DFT results

HfSnSe<sub>4</sub> [P2/m] by PBE+D3(BJ) => near-Fermi-level density of states (DOS, window half-width ≈ 0.2 eV) 0.225 states/eV per atom
Zr3NbN4 [Cmmm], +3.38% shear strain between [001] and [010] by GGA-PBEsol => near-Fermi-level density of states (DOS, window half-width ≈ 0.2 eV) 0.376 states/eV per atom, energy difference ΔE with respect to the unstrained lattice 5.026 meV atom⁻¹, τ 4.156 GPa
Au<sub>2</sub>In [P6<sub>3</sub>/mmc], external pressure of 2.5 GPa by AM05 => near-Fermi-level density of states (DOS, window half-width ≈ 0.2 eV) 0.270 states/eV per atom
B<sub>3</sub>SbP<sub>4</sub> [P-4m2] by r²SCAN => near-Fermi-level density of states (DOS, window half-width ≈ 0.2 eV) 0.177 states/eV per atom